Q: What does rev-vdW-DF2 give for the band of the antisymmetric deformation of CH3 bonded to Si (12 modes per cell) on amorphous SiO2 with 4.1 Si-CH3 per nm² (1.5 nm² cell) (remark: not checked against measurements; one small patch, and a learned potential made the glass)?
A: The infrared band strength per cell for out-of-plane polarisation is 9.0 km/mol.

Task: estimate the PBEsol result for the band of the Ge-Si stretch of SiH3 bonded to Ge (mixed with the motion of the slab's own bonds; one mode per cell) at the reacting site after the step SiH4(g) → SiH3* + H* (at the two atoms of one dimer (bare Si and bare Ge)) on otherwise H-covered Si(001)-2×1 (2.4 nm² cell) (remark: not checked against measurements; the product may have lower forms; rough, from few k-points).
Answer: integrated IR absorption intensity per cell, summed over both in-plane polarisations 0.8 km/mol

Q: What does rev-vdW-DF2 give for the band of the twist of NH2 bonded to two Si (mixed with the Mo-N stretch of N bonded to Mo and Si; one mode per cell) at the reacting site before the step N-MoF5* + NH3 → N-MoF4(NH2)* + HF (earlier: MoF6 binds at N-H and loses F as HF; one surface proton had also moved) on β-Si3N4(0001) (NH2: 6.0 nm⁻², NH: 6.0 nm⁻²) (1.5 nm² surface cell) (remark: not checked against measurements)?
A: The infrared band strength per cell for out-of-plane polarisation is 13 km/mol.

Q: What does PBEsol give for the band of the symmetric C-H stretch of CH3 bonded to Si (3 modes per cell) at the reacting site after the step Ge-H* + SiMe3(NMe2) → Ge-SiMe3* + HNMe2 on Ge(100)-(2×1), with one H on each dimer atom (1.3 nm² cell) (remark: not checked against measurements; the product may have lower forms; rough, from few k-points)?
A: The integrated IR absorption intensity per cell, summed over both in-plane polarisations is 6.1 km/mol.